Within WC, Nb3Rh (Pm-3n) is found to have an electronic DOS in a window of about ±0.4 eV centered on the Fermi energy of 0.931 states/eV per atom. Cd substituting for Pd in PdTe2 (P-3m1) (16.7% Cd) was studied in PBEsol, where its electronic DOS in a window of about ±0.4 eV centered on the Fermi energy equals 0.485 states/eV per atom. Ga3Mg2Ru (R-3m) was studied in TPSS, where its electronic DOS in a window of about ±0.4 eV centered on the Fermi energy equals 0.394 states/eV per atom. Within HSE06+D3(BJ), a neutral missing Se atom (Va_{Se}) (site 2 of 4) in S2Se2VW (P1) (24-site supercell) is found to have an electronic DOS in a window of about ±0.4 eV centered on the Fermi energy of 0.280 states/eV per atom. Within LDA, Ag substituting for Ir (site 2 of 3) in W2Ir5Pt (Amm2) (1 in 20) is found to have an electronic DOS in a window of about ±0.4 eV centered on the Fermi energy of 0.698 states/eV per atom. Within MS-PBEl, Pd4Cd4Ag (Imm2) is found to have an electronic DOS in a window of about ±0.4 eV centered on the Fermi energy of 0.300 states/eV per atom. A neutral missing Ge atom (v_{Ge}) (3-fold site) in Ge2S3Sb (P-1) (36-site supercell) was studied in r2SCAN+rVV10, where its electronic DOS in a window of about ±0.4 eV centered on the Fermi energy equals 0.205 states/eV per atom. A Ge atom occupying a C lattice site (Ge_{C}) in C2Hf4Si (P21/m) (1-in-8 replacement) was studied in r²SCAN, where its electronic DOS in a window of about ±0.4 eV centered on the Fermi energy equals 0.380 states/eV per atom. Within SCAN+rVV10, a Ca atom occupying a Mg lattice site (Ca_{Mg}) (site 1 of 5) in In3Mg12Pd (P4/mmm) (x_Ca = 4.17%) is found to have an electronic DOS in a window of about ±0.4 eV centered on the Fermi energy of 0.410 states/eV per atom. A vanadium atom occupying a La lattice site in Cu2La2O5 (Pbam) (1-in-8 replacement) was studied in PBEsol, where its electronic DOS in a window of about ±0.4 eV centered on the Fermi energy equals 0.280 states/eV per atom. Ir at a substitutional site (Ir_{Al}) in Al (I4/mmm) (x_Ir = 3.12%) was studied in PBEsol, where its electronic DOS in a window of about ±0.4 eV centered on the Fermi energy equals 0.396 states/eV per atom. An Ir atom occupying a Pt lattice site (Ir_{Pt}) (site 2 of 2) in D022 Pt3V (1-in-24 replacement) was studied in PBEsol, where its electronic DOS in a window of about ±0.4 eV centered on the Fermi energy equals 0.981 states/eV per atom, its spin polarization around the Fermi energy equals 8.91 %, its net magnetic moment of the simulation cell (spin only) equals 1.899 Bohr magnetons and its largest local spin magnetic moment μ_spin equals 0.289 Bohr magnetons.